{"formula": "the transition state of the gas-phase oxidative addition Rh(acac) + CH3OH → RhH(CH3O)(acac)", "case": "triplet path; acac: acetylacetonate", "xc": "ωB97X-D3(BJ)", "length of the breaking O–H bond [angstrom]": 1.46, "order of the breaking oxygen-hydrogen bond from Mayer analysis": 0.30, "length of the developing rhodium–oxygen bond [angstrom]": 1.97, "Mayer bond index for the forming Rh-O bond": 0.64, "length of the developing rhodium–hydrogen bond [angstrom]": 1.58, "Mayer bond index for the forming Rh-H bond": 0.70}
{"formula": "IrF3⁺ formation from gas-phase IrF4 (e⁻ + IrF4 → IrF3⁺ + F + 2e⁻)", "xc": "PBE0-D3(BJ)//ωB97X-D3(BJ)", "remark": "not checked against measurements; includes a large, rough spin-orbit shift; a ground state's spin is unsure", "0 K thermochemical threshold energy [eV]": 14.60}